Within dielectric-dependent range-separated hybrid r2SCAN, In on W's site in free-standing monolayer 2H-WS2 is found to have a preferred charge state when the Fermi level lies at the middle of the band gap of 0.00 e, a most positive thermodynamically stable charge of 1 e and a most negative thermodynamically stable charge of -2 e.

the S adatom on freestanding monolayer 2H-MoS$_{2}$ under 4% biaxial tensile strain was studied in dielectric-dependent range-separated hybrid r2SCAN, where its preferred charge state when the Fermi level lies at the middle of the band gap equals 0.00 e and its only thermodynamically stable charge state equals 0.00 e.

lithium ad-atom on a single freestanding sheet of 2H-phase MoSe$_{2}$ was studied in rev-vdW-DF2, where its preferred charge state when the Fermi level lies at the middle of the band gap equals 1 e.

Se on Te's site in free-standing monolayer 2H-MoTe2 was studied in r2SCAN+rVV10, where its preferred charge state when the Fermi level lies at the middle of the band gap equals 0.00 e.

F on S's site in free-standing monolayer 1T-HfS2 was studied in HSE06, where its preferred charge state when the Fermi level lies at the middle of the band gap equals 1 e, its most positive thermodynamically stable charge equals 1 e and its most negative thermodynamically stable charge equals 0.00 e.

Within r2SCAN+rVV10, Ti_Se point defect in suspended monolayer 2H-WSe$_{2}$ is found to have a preferred charge state when the Fermi level lies at the middle of the band gap of 0.00 e.

a vacancy of As beside a vacancy of As in free-standing monolayer arsenene (buckled honeycomb) was studied in HSE06, where its preferred charge state when the Fermi level lies at the middle of the band gap equals 0.00 e, its most positive thermodynamically stable charge equals 0.00 e and its most negative thermodynamically stable charge equals -1 e.

Within r2SCAN+rVV10, N adatom (on S face) on free-standing Janus 2H-MoSSe monolayer is found to have a preferred charge state when the Fermi level lies at the middle of the band gap of 0.00 e.